* CoFeTe2 (No. 115), two-dimensional structure, layer number N = 1: LDA (remark: doubtful) cleavage energy 0.52 J/m^2
* (11-20) HfN2W surface (No. 187), 8.8 Å slab: PET-OMat-S (machine-learned potential) surface energy σ 1.97 J/m^2
* BrClCsIPb (No. 47): SCAN calculated bandgap 1.52 eV
* layered hexagonal AlN, N-site S, 1-in-24 replacement: r²SCAN cell length a 3.328 Å, lattice constant c 4.178 Å, average distance from the dopant site to its 5 nearest neighbors 2.222 Å, relative change in mean atomic volume 3.493 %
* RuNi (P4/mmm), (110) surface, 9.1 Å film: r²SCAN calculated bandgap 0.00 eV
* BeZn2S2Se (P3m1), (11-20) surface, 3.7 Å film: PBEsol surface energy σ 0.33 J/m^2
* CsCl-type RuSi, Si-site As, 1-in-16 replacement: PBE D(E) averaged from about 0.4 eV below to about 0.4 eV above EF 0.185 states/eV per atom
* (010) Cu2NiPt surface (No. 8), 6.6 Å slab: PBEsol net spin moment 0.15 Bohr magnetons per atom
* GaP, neutral H at an interstitial site, supercell size: 32 atoms, chemical potential limit: Ga-rich: LDA (remark: doubtful: it includes the strain energy of another functional's geometry) formation enthalpy 1.70 eV
* GaSb, (10-10) film, about 11 Å thick, with As for the outermost Sb: PBEsol average nearest-neighbor distance 2.536 Å, vertical height h between the lowest and highest atoms 8.758 Å, substituent–host nearest-neighbor distance in the film 2.378 Å
* (010) BiNbO4 surface (No. 13), 5.7 Å slab: PBE calculated bandgap 2.91 eV; vs lab value: bulk BiNbO4 (phase not stated): band gap 2.6 eV
* AlGaN3Y (No. 4): PBE min. optical phonon freq. at Γ (imag. as negative) 132.0 1/cm
* MoReSe4 (Cm), sheet, 1 layer: PBE (remark: doubtful: it includes the strain energy of another functional's geometry) formation enthalpy -0.39 eV/atom
* ordered Ga0.5Al0.5Sb (No. 6), Ga-site In (site 2 of 3), 1-in-6 replacement: r²SCAN substitution energy 0.08 eV
* Al3As2Ga3N3P (No. 157), Ga-site Si (3-fold site), 1-in-9 replacement: r²SCAN average distance from the dopant site to its 3 nearest neighbors 1.779 Å, relative change in mean atomic volume 5.855 %
* ordered In0.2Ga0.8P (No. 44), neutral In on the Ga site (site 2 of 2), 30-atom host supercell: LDA calculated largest eigenvalue gap in the neighborhood of the Fermi level 0.941 eV, calculated energy gap between occupied and unoccupied states 0.941 eV
* Co2Fe2NiRu (No. 107): PBEsol formation enthalpy 0.07 eV/atom
* FH3Hf2Te2 (No. 69): PBEsol formation enthalpy -0.63 eV/atom
* WMoN2 (Imm2), (100) surface, 4.3 Å film: optB88-vdW (remark: doubtful: it includes the strain energy of another functional's geometry) surface energy σ 2.32 J/m^2
* (111) LuMg3 surface (No. 221), 10.4 Å slab: PBE D(E) averaged from about 0.2 eV below to about 0.2 eV above EF 0.799 states/eV per atom
* (110) B5CLa surface (No. 99), 11.8 Å slab: PBE surface energy σ 1.98 J/m^2
* CSi3 (No. 115), Si-site Al (next to 4 Si), x_Al = 16.7%: r²SCAN D(E) averaged from about 0.4 eV below to about 0.4 eV above EF 0.236 states/eV per atom
* O5Ta2 (No. 12): revPBE calculated largest eigenvalue gap in the neighborhood of the Fermi level 3.049 eV, calculated energy gap between occupied and unoccupied states 3.049 eV; vs lab value: O5Ta2 (phase not stated): band gap 3.9 eV
* Sc5In2N7 (C2/m), C substituting for N (next to 6 Sc), 1 in 14: PBE (remark: doubtful) total spin magnetic moment of the cell 0.170 μB, maximum spin magnetic moment on a single atom 0.051 μB
* AlAs2Bi2Ga3 (No. 156), neutral Ga monovacancy (site 2 of 3), 32 atoms per supercell, pure elements as reference: PBE formation enthalpy 1.25 eV
* CdHg2Te3, (010) film, about 14 Å thick ({110} on the underlying cubic axes): r²SCAN electron affinity (EA) 4.34 eV
* ordered Sn0.25Si0.75 (No. 51): PET-MAD-S 1.6 (machine-learned potential) formation enthalpy 0.12 eV/atom
* Hf2S2SeTe (No. 156), neutral Li at an interstitial site, 24-atom host supercell: r2SCAN+D3(BJ) largest displacement magnitude among host-lattice atoms 0.197 Å
* (110) Pd5Ti3 surface (No. 123), 9.3 Å slab: PBE average nearest-neighbor distance 2.613 Å, separation of the film's two opposite outermost atomic planes 6.930 Å, separation of the closest pair of atoms 2.579 Å
* B1 AgCl: PBEsol (remark: doubtful: it includes the strain energy of another functional's geometry) formation enthalpy -0.39 eV/atom; vs lab value: formation enthalpy -127.07 kJ/mol (298.15 K)
* Hf4S4SeTe3 (No. 1): SevenNet-l3i5 (machine-learned potential) (remark: doubtful: it includes the strain energy of another functional's geometry) formation enthalpy -1.27 eV/atom
* Al6IrNi2Ru3 (No. 99), neutral Al on the Ni site (site 2 of 2), 24 atoms per supercell, pure elements as reference: PBEsol formation enthalpy 1.29 eV